* SrCaGe [P4/nmm]: DFT (r2SCAN) a 4.955 angstrom, unit cell dimension c 7.720 angstrom, density 3.509 g cm⁻³, ⟨dNN⟩ 3.069 angstrom, min. internuclear distance 3.036 angstrom
* V2AlC MAX phase [P63/mmc], Zr_V defect, 1 in 16: OFR2 DOS near EF (about ±0.4 eV) 0.552 states/eV per atom
* W2Ir3Zn [P4/mmm], Ga_Zn defect, 1 in 4: hybrid DFT (HSE06) DOS near EF (about ±0.4 eV) 0.303 states/eV per atom
* Fe3Sn4 [C2/m]: DFT (PBEsol) a 12.22 angstrom, unit-cell edge length b 4.120 angstrom, unit cell dimension c 5.245 angstrom
* HfZr3O8 [I-42m], neutral Li interstitial, 24-atom cell: AK13 net spin magnetization integrated over the cell 1 μ_B, maximum site-projected spin moment 0.192 μ_B, median optical transition energy 5.708 eV
* Ga4Al3AsSb6 [P1], As_Al× defect (site 1 of 3), 42-atom cell, from the pure elements: DFT (PBEsol) energy of formation 1.40 eV
* BaPb2Br3I3 [P-6]: DFT (LDA) computed Eg 2.50 eV
* Ca2Pd2Ga [C2/c], (100) facet, 4.8 Å film: DFT (r2SCAN) ⟨dNN⟩ 2.623 angstrom, geometric slab thickness excluding atomic radii 2.981 angstrom, min. internuclear distance 2.494 angstrom
* CsMgAgSe2 [C2/m]: DFT (r2SCAN) computed largest gap near EF 2.604 eV, computed highest occupied to lowest unoccupied eigenvalue gap 2.604 eV
* Fe2B2O5 [P-1]: HISS maximum site-projected spin moment 3.584 μ_B
* ScCo2 [Fd-3m]: PBEsol+SOC DOS near EF (about ±0.4 eV) 1.237 states/eV per atom, maximum site-projected spin moment 1.042 μ_B, largest magnitude of the atomic orbital moment μL 0.070 μ_B
* PtNi6 [R-3m]: DFT (r2SCAN) net magnetic moment μ 0.68 Bohr magnetons per atom
* Ra2Si [Fm-3m], Ge substituting for Si, 1 in 8: DFT (r2SCAN) substitutional energy -0.57 eV
* MoRu4Ni3 [Pmm2]: r2SCAN+rVV10 DOS near EF (about ±0.4 eV) 1.103 states/eV per atom
* chalcopyrite CuAlTe2, Be_Al defect, 1 in 8: DFT (r2SCAN) a 6.025 angstrom, unit cell dimension c 11.89 angstrom, mean dopant–neighbour distance over the 4 closest atoms 2.482 angstrom, lattice volume change on a per-atom basis -1.661 %
* Nb7Rh [R-3m], H_i× defect, 32-atom cell, Nb-rich: DFT (PBEsol) energy of formation -0.26 eV
* Ge2Sb4STe7 [Cm], Va_Te× defect (site 5 of 7), 42-atom cell: DFT (LDA) computed highest occupied to lowest unoccupied eigenvalue gap 0.080 eV
* Zr5NbC6 [C2/m], B_i× defect, 36-atom cell, from the pure elements: DFT (PBEsol) energy of formation 2.14 eV
* Y2AuCuSi2 [P-6m2], Va_Si× defect (next to 3 Au), 24-atom cell: hybrid DFT (HSE06) DOS near EF (about ±0.4 eV) 0.378 states/eV per atom
* SrCaW2O8 [P2]: DFT (PBEsol) volume 13.2 Å³/atom
* L12 Fe3Pt [Pm-3m], Sb substituting for Pt, 1 in 8: BEEF-vdW (remark: doubtful: it includes the strain energy of another functional's geometry) substitutional energy 0.70 eV
* TaW3Mo3N7 [Cm], Va_Mo× defect (site 3 of 3), 42-atom cell, from the pure elements: PET-OMat-S (machine-learned potential) energy of formation -1.14 eV
* L12 Fe3Ga [Pm-3m]: PBEsol+DMFT largest long-lived d-shell local moment in the paramagnetic state 1.655 μ_B, largest equal-time local magnetic moment of any d shell 2.258 μ_B
* HfNb2Ti3C6 [C2/m], Ti_Nb× defect, 36-atom cell: DFT (PBEsol) DOS near EF (about ±0.4 eV) 0.257 states/eV per atom
* HfWRuC [P-6m2], neutral W vacancy, 32-atom cell: r2SCAN+SOC DOS near EF (about ±0.4 eV) 0.547 states/eV per atom
* B20 CoSi, Mo_Co defect, 1 in 16: hybrid DFT (HSE06) computed highest occupied to lowest unoccupied eigenvalue gap 0.000 eV
* Y5SnS4 [I4/m], (110) facet, 12.5 Å film: WC electron work function 2.35 eV
* Y2Al3 [Cmcm]: hybrid DFT (HSE06) DOS near EF (about ±0.4 eV) 0.549 states/eV per atom
* RbInBr2 [C2/c]: DFT (r2SCAN) density 3.880 g cm⁻³, ⟨dNN⟩ 3.082 angstrom, a 10.11 angstrom, unit-cell edge length b 9.175 angstrom, unit cell dimension c 8.196 angstrom, β (conventional cell) 125.8 °
* La3FeC3 [Cmcm], (001) facet, 8.2 Å film: PBEsol+DMFT computed Eg 0.00 eV
* Ca6Mg5Al [C2/m], neutral Ca vacancy (next to 1 Al, 6 Ca and 7 Mg), 24-atom cell, from the pure elements: hybrid DFT (HSE06) (remark: doubtful: it includes the strain energy of another functional's geometry) energy of formation 0.94 eV
* VSnSSe3 [Pm], 2D slab, 1 layer: SevenNet-l3i5 (machine-learned potential) (remark: doubtful: it includes the strain energy of another functional's geometry) formation energy per atom -0.48 eV/atom